Computed values

## Na2CaNpSe4 (P2/m, No. 10)
r2SCAN+rVV10 results
electron DOS effective mass: 4.3 m_0
Nc at 300 K: 2.2e+20 per cm³
CB1–CB2 separation within the CBM spin channel: 0.00 eV
mh*: 1.5 m_0
density-of-states mass md* for holes: 2.4 m_0
effective density of states in the valence band at 300 K: 9.5e+19 per cm³

## Rb2Hg3Sn2S8 (P21/c)
r2SCAN+rVV10 results
electron DOS effective mass: 0.42 m_0
Nc at 300 K: 6.8e+18 per cm³
splitting between the lowest and second-lowest conduction bands: 0.52 eV
mh*: 5.2 m_0
density-of-states mass md* for holes: 9.3 m_0
effective density of states in the valence band at 300 K: 7.1e+20 per cm³

## NH4GdP4O12 (C2/c, No. 15)
DFT-r2SCAN results
electron DOS effective mass: 50 m_0
Nc at 300 K: 8.8e+21 per cm³
CB1–CB2 separation within the CBM spin channel: 0.00 eV
separation between Ec↑ and Ec↓: 1.18 eV
mh*: 11 m_0
density-of-states mass md* for holes: 13 m_0

## CoTcO4Br (P-1, No. 2)
r2SCAN+U+rVV10 results
electron DOS effective mass: 14 m_0
Nc at 300 K: 1.3e+21 per cm³
CB1–CB2 separation within the CBM spin channel: 0.00 eV
mh*: 6.9 m_0
density-of-states mass md* for holes: 8.3 m_0
effective density of states in the valence band at 300 K: 6e+20 per cm³

## Sr4Fe3O10 (P-1)
r2SCAN+U results
electron DOS effective mass: 1.4 m_0
Nc at 300 K: 4.2e+19 per cm³
CB1–CB2 separation within the CBM spin channel: 0.06 eV
separation between Ec↑ and Ec↓: 0.81 eV
mh*: 1.3 m_0
density-of-states mass md* for holes: 2.3 m_0

## PrTbNBr3 (C2/m, No. 12)
r2SCAN+rVV10 results
electron DOS effective mass: 1.5 m_0
Nc at 300 K: 4.5e+19 per cm³
splitting between the lowest and second-lowest conduction bands: 1.38 eV
mh*: 2.4 m_0
density-of-states mass md* for holes: 6.5 m_0
effective density of states in the valence band at 300 K: 4.2e+20 per cm³

## KInCl3 (P-3)
r2SCAN+rVV10 results
electron DOS effective mass: 1.1 m_0
Nc at 300 K: 2.8e+19 per cm³
splitting between the lowest and second-lowest conduction bands: 0.62 eV
mh*: 3.4 m_0
density-of-states mass md* for holes: 3.2 m_0
effective density of states in the valence band at 300 K: 1.4e+20 per cm³

## Tl2ZrI4Br2 (C2/m)
r2SCAN+rVV10 results
electron DOS effective mass: 1.7 m_0
Nc at 300 K: 5.5e+19 per cm³
splitting between the lowest and second-lowest conduction bands: 0.23 eV
mh*: 1.0 m_0
density-of-states mass md* for holes: 2.0 m_0
effective density of states in the valence band at 300 K: 7e+19 per cm³

## K2MnZr2Te6 (C2/m, No. 12)
r2SCAN+rVV10 results
electron DOS effective mass: 3.6 m_0
Nc at 300 K: 1.7e+20 per cm³
CB1–CB2 separation within the CBM spin channel: 0.01 eV
mh*: 0.69 m_0
density-of-states mass md* for holes: 2.0 m_0
effective density of states in the valence band at 300 K: 7.1e+19 per cm³

## FeRhI6 (P-31m, No. 162)
r2SCAN+U+rVV10 results
electron DOS effective mass: 5.3 m_0
Nc at 300 K: 3.1e+20 per cm³
CB1–CB2 separation within the CBM spin channel: 0.00 eV
mh*: 1.3 m_0
density-of-states mass md* for holes: 2.0 m_0
effective density of states in the valence band at 300 K: 6.9e+19 per cm³

## LaTiTa3O11 (C2, No. 5)
DFT-r2SCAN results
electron DOS effective mass: 9.2 m_0
Nc at 300 K: 7e+20 per cm³
splitting between the lowest and second-lowest conduction bands: 0.01 eV
mh*: 3.9 m_0
density-of-states mass md* for holes: 4.1 m_0
effective density of states in the valence band at 300 K: 2.1e+20 per cm³

## Rb2KScBr6 (P2_1/c, No. 14)
r2SCAN+rVV10 results
electron DOS effective mass: 7.8 m_0
Nc at 300 K: 5.4e+20 per cm³
splitting between the lowest and second-lowest conduction bands: 0.00 eV
mh*: 22 m_0
density-of-states mass md* for holes: 20 m_0
effective density of states in the valence band at 300 K: 2.3e+21 per cm³